Al2MnGeO6 [R3] / PBEsol / bulk modulus B_0 211 GPa